| Formula | Case | Theory | Remark | Result |
|---|---|---|---|---|
| reaction Ir(acac)(CO)* → Ir(CO)* + acac* on Si-terminated IrSi(011) (axes b < a < c) | acac: acetylacetonate | harmonic transition-state theory on RPBE//rev-vdW-DF2 | DFT didn't follow the whole path | log10 of the forward rate constant in s⁻¹ at 200 °C 11.0; log10 of the forward rate constant in s⁻¹ at 300 °C 11.4; log10 of the forward rate constant in s⁻¹ at 400 °C 11.7; log10 of the reverse rate constant in s⁻¹ at 300 °C, per site at unit coverages 13.1 |
| the reaction Si3H8* → SiH3SiH2* + SiH3* on Ni/Si-terminated NiSi(111) precovered with 1.9 acac per nm² | 1.54 nm² cell, acac: acetylacetonate | harmonic transition-state theory on optB88-vdW//rev-vdW-DF2 | the same calculation in rev-vdW-DF2 missed its lab check on clean surfaces' barriers; an adsorbed state may be short-lived; the surface itself rearranges; only an estimate, as no saddle converged | log10 of the forward rate constant in s⁻¹ at 200 °C -0.7; log10 of the forward rate constant in s⁻¹ at 300 °C 1.2; log10 of the forward rate constant in s⁻¹ at 400 °C 2.6 |
| the reaction SiH(CH3)3* → Si(CH3)3* + H* on Ru(0001) precovered with 1.3 hfac per nm² | 1.59 nm² cell, hfac: hexafluoroacetylacetonate | harmonic transition-state theory on optB88-vdW//rev-vdW-DF2 | the same calculation in rev-vdW-DF2 missed its lab check on clean surfaces' barriers; an adsorbed state may be short-lived; it may split as it lands; no saddle was found on the path; may be too fast, as any rise to the separated fragments isn't counted | log10 of the forward rate constant in s⁻¹ at 200 °C 12.9; log10 of the forward rate constant in s⁻¹ at 300 °C 13.0; log10 of the forward rate constant in s⁻¹ at 400 °C 13.1 |
| reaction Al(iPr-amd)(CH3)2* → Al(iPr-amd)(CH3)* + CH3* on Co(0001) | iPr-amd: N,N'-diisopropylacetamidinate | harmonic transition-state theory on optB88-vdW//rev-vdW-DF2 | the same calculation in rev-vdW-DF2 missed its lab check on barriers; no saddle, as the path falls straight to the products | log10 of the forward rate constant in s⁻¹ at 200 °C 5.5; log10 of the forward rate constant in s⁻¹ at 300 °C 6.1; log10 of the forward rate constant in s⁻¹ at 400 °C 6.5; log10 of the reverse rate constant in s⁻¹ at 300 °C, per site at unit coverages 1.8; log10 γ at 300 °C, γ = reaction probability per gas-surface collision -1.5 |
| reaction Ir(CH2CHCHCH2)(Cp)* + H* → Ir(CH2CHCHCH2)* + CpH* on Ir(100) | - | harmonic transition-state theory on rev-vdW-DF2 | this method missed its lab check on barriers; the path may rise further; only an estimate, as no saddle converged | log10(kf/s⁻¹) at 200 °C, per site at unit coverages 4.1; log10(kf/s⁻¹) at 300 °C, per site at unit coverages 5.6; log10(kf/s⁻¹) at 400 °C, per site at unit coverages 6.6; log10 of the reverse rate constant in s⁻¹ at 300 °C, per site at unit coverages -24.1 |
| the reaction CCC* → C2* + C* on Co/Si-terminated CoSi2(110) | - | harmonic transition-state theory on RPBE//rev-vdW-DF2 | - | log10 of the forward rate constant in s⁻¹ at 200 °C -6.8; log10 of the forward rate constant in s⁻¹ at 300 °C -3.4; log10 of the forward rate constant in s⁻¹ at 400 °C -0.9; log10 of the reverse rate constant in s⁻¹ at 300 °C, per site at unit coverages 0.7 |
| reaction Rh(Me-amd)(CO)2* → Rh(CO)2* + Me-amd* on Rh(111) precovered with 7.6 CO per nm² | 1.57 nm² cell, Me-amd: N,N'-dimethylacetamidinate | harmonic transition-state theory on RPBE//rev-vdW-DF2 | may be too fast, as any rise to the separated fragments isn't counted; the reactant is unbound in this method, so this means little | log10 of the forward rate constant in s⁻¹ at 200 °C 13.0; log10 of the forward rate constant in s⁻¹ at 300 °C 13.1; log10 of the forward rate constant in s⁻¹ at 400 °C 13.1 |
| reaction Zr(CH3)Cp2Cl* + H* → ZrCp2Cl* + CH4* on Al-terminated D023-ZrAl3(110) | - | harmonic transition-state theory on rev-vdW-DF2 | this method missed its lab check on barriers; a lower minimum lies just before the saddle | log10(kf/s⁻¹) at 200 °C, per site at unit coverages 4.9; log10(kf/s⁻¹) at 300 °C, per site at unit coverages 6.2; log10(kf/s⁻¹) at 400 °C, per site at unit coverages 7.0 |
| Cl loss from SiCl4* to give SiCl3* and Cl* on the Si-terminated (112) facet of tetragonal-phase MoSi2 already carrying 5.6 I adatoms per nm² | slab area 1.24 × 10⁻¹⁴ cm² per cell | harmonic transition-state theory on optB88-vdW//rev-vdW-DF2 | the same calculation in rev-vdW-DF2 missed its lab check on clean surfaces' barriers; the surface itself rearranges; the barrier may be too high, as the path starts above the reactants' lowest state; the layer rearranges into a higher form than its reference, and a lower one may exist; the search may have missed a lower arrangement of the layer; may be too fast, as any rise to the separated fragments isn't counted | log10 of the forward rate constant in s⁻¹ at 200 °C -10.8; log10 of the forward rate constant in s⁻¹ at 300 °C -6.8; log10 of the forward rate constant in s⁻¹ at 400 °C -4.1 |
| the reaction CCCHCCF* → CCCHCC* + F* on Al/Cu-terminated θ-CuAl2(101) | - | harmonic transition-state theory on RPBE//rev-vdW-DF2 | - | log10 of the forward rate constant in s⁻¹ at 200 °C 6.5; log10 of the forward rate constant in s⁻¹ at 300 °C 7.5; log10 of the forward rate constant in s⁻¹ at 400 °C 8.3; log10 of the reverse rate constant in s⁻¹ at 300 °C, per site at unit coverages -6.3 |
| Al(CH3)3* → Al(CH3)2* + CH3* on Al-terminated Al3Ta(110) with 3.6 N(CH3)2 nm⁻² preadsorbed | slab area 1.4 × 10⁻¹⁴ cm² per cell | harmonic transition-state theory on r2SCAN+rVV10//rev-vdW-DF2 | the same calculation in rev-vdW-DF2 missed its lab check on clean surfaces' barriers; it may split as it lands; the saddle has no imaginary mode on a rigid slab; the layer rearranges into a higher form than its reference, and a lower one may exist; the barrier may be too low, as DFT didn't follow the whole path; the saddle is mainly another motion than the bond's breaking | log10 of the forward rate constant in s⁻¹ at 200 °C 1.7; log10 of the forward rate constant in s⁻¹ at 300 °C 3.1; log10 of the forward rate constant in s⁻¹ at 400 °C 4.1 |
| N(CH3)2* → CH3NCH2* + H* on N-precovered, Si-terminated Mo3Si(110) (14.8 N/nm²) | slab area 1.35 × 10⁻¹⁴ cm² per cell | harmonic transition-state theory on RPBE//rev-vdW-DF2 | the surface itself rearranges; the layer rearranges into a lower form than its reference; the layer has a lower arrangement that the search missed; counts from the reactant's rearranged layer; may include a further rebuilding of the surface | log10 of the forward rate constant in s⁻¹ at 200 °C -0.2; log10 of the forward rate constant in s⁻¹ at 300 °C 2.0; log10 of the forward rate constant in s⁻¹ at 400 °C 3.6 |